compound  symmetry  system  theory  remark  result
α-Al₂O₃ (0001) (hydroxylated, bridging OH: 15.3 nm⁻²)  -  F atom (bonded to Mo; accepting an H bond from O; one of 5 alike) of intact adsorbed MoF6, coverage 0.73 per nm²  r2SCAN ΔSCF on r2SCAN+rVV10 geometries  not checked against measurements; a bond of the surface opens; less sure, as electrons probably drifted into a level that the hole pulls down  F 1s core-electron binding energy shift (ΔCEBE) relative to F bound to Mo in an isolated MoF₆ molecule -4.31 eV; F 1s BE shift due to final-state effects, referenced to F bound to Mo in MoF₆ vapor -1.24 eV
reaction Ir(MeCp)* + O* → Ir* + cyclo[C(CH3)(O)CHCHCHCH]* on Ir(111)  -  -  optB88-vdW//rev-vdW-DF2  this method puts whole depositions too far uphill  surface reaction energy ΔE, each adsorbate in its own cell 1.14 eV
*Al(N(CH₃)₂)2 + *ScI₃ → *Al(N(CH₃)₂)2I + *ScI₂ step over the Al–Sc-terminated Al₃Sc (111) facet  -  -  optB88-vdW//rev-vdW-DF2  the same calculation in rev-vdW-DF2 missed its lab check  E_a relative to separately adsorbed reactants 0.92 eV
initially bare TiN(100), after adsorbing 11.2 H per nm²  -  removal of one surface atom as TiH(g), 0.71 nm² cell  r2SCAN+rVV10  not checked against measurements; a rebuilt layer, which a real surface needn't reach; an upper bound  ΔE_removal at the most favorable site found, with any ligands drawn from the surface 7.50 eV
vacuum-separated HfO₂ (100) slab containing 4 cation planes and constructed from the non-centrosymmetric orthorhombic structure (space group Pca2_1)  -  polar axis c, with 2 H2O taken up on each face per 25 Å² cell  r2SCAN+rVV10  the same calculation in HSE06 missed its lab check; sensitive to the arrangement of H; the k-mesh can miss a band edge  ionisation energy from the bulk band edge (mean of both faces) 5.87 eV
splitting of SiHOC(CH₃)(CHC(CH₃)(O))* on Rh(211) into co-product adsorbates acetylacetonate (acac*) and SiH*  -  acac: acetylacetonate  r2SCAN+rVV10//rev-vdW-DF2  not checked against measurements; a bond is so stretched that an adsorbate may be little more than its pieces; the slab's lower magnetic state isn't used  surface reaction energy ΔE, each adsorbate in its own cell -0.40 eV
tetragonal Al₃Ti (titanium trialuminide)  I4/mmm, tetragonal  Alᵢ defect, D022 structure  r2SCAN + transition-state theory with r2SCAN vibrations  this method missed its lab check on diffusion in compounds  log₁₀ of the defect's own diffusivity parallel to c (cm²/s, not multiplied by defect concentration) at 300 °C -15.1
alpha-molybdenum disilicide  -  Al_{Mo} defect  GGA-PBEsol  not checked against measurements  hydrostatic strain-induced shift in formation energy at ΔV/V = -1.5% 70 meV; hydrostatic strain-induced shift in formation energy at ΔV/V = +1.5% -76 meV; ΔE_f at -2% biaxial strain in the (001) plane 162 meV; ΔE_f at +2% biaxial strain in the (001) plane -334 meV; change in defect formation energy at -1% strain under uniaxial stress along [100] 28 meV; change in defect formation energy at +1% strain under uniaxial stress along [100] -61 meV
alpha-quartz SiO2  P3221  interstitial O next to interstitial O, in its lowest form at each charge  HSE  the supercell may bias an open shell's anisotropy; not checked against measurements  gradient of formation energy against tensile biaxial strain, (001) plane, charge -1, p-type limit (E_F at VBM) -167 meV/%; minimum ∂E_form/∂ε over orientations, uniaxial tension along [100] with lateral relaxation, charge state -1, Fermi level at E_v -110 meV/%; strain coefficient of the formation energy (tension positive) for uniaxial loading along [100] with free lateral relaxation, most positive over orientations, charge -1, Fermi level at E_V -60 meV/%
a Ga dangling bond (backed by three As) with added F near the interface of Al2O3 on In0.5Ga0.5As(110)  -  0.8 Å into the In0.5Ga0.5As from interface 2, the lower (110) face of In0.5Ga0.5As against Al2O3  r²SCAN  one site in one model; the site was built around H, so may be tight; a lower structure may be missing; a nearby site is lower; a lower state of another sort isn't counted; not checked against measurements  binding energy (positive if bound) relative to interstitial F 8.0 Å into the In0.5Ga0.5As (Fermi level at the VBM of In0.5Ga0.5As) 1.33 eV; binding energy (positive if bound) relative to interstitial F 8.0 Å into the In0.5Ga0.5As (Fermi level at mid-gap of In0.5Ga0.5As) 1.33 eV; binding energy (positive if bound) relative to interstitial F 8.0 Å into the In0.5Ga0.5As (Fermi level at the CBM of In0.5Ga0.5As) 1.33 eV
single N-for-O substitution in amorphous-phase In₂O₃  -  at an O site originally bonded to In at 2.12 Å, In at 2.15 Å, In at 2.17 Å, In at 2.47 Å  DD-PBE0  a learned potential made the glass; not checked against measurements, and a related check on crystals missed; one site in one model; includes a lasting rearrangement of the glass  (+1/-1) level's depth below the conduction band minimum 0.41 eV; (+1/-1) level relative to the valence band maximum 2.25 eV
RuAl (CsCl prototype), Σ5 (310)[001] symmetric tilt GB, Ru on Al site  -  one antisite atom per 0.84 nm²  r²SCAN  not checked against measurements  antisite-induced change in the ideal work of separation, per antisite atom, in the Rice-Wang model (negative if cohesion is weakened), antisite atom at the lowest-energy site on either fracture surface 0.49 eV; work-of-separation change per unit area with the antisite atom at its lowest-energy site on either fracture surface 0.09 J/m^2; free-surface segregation energy of an antisite atom from a substitutional site in bulk RuAl to its most stable site on either fracture surface (negative if bound) 0.05 eV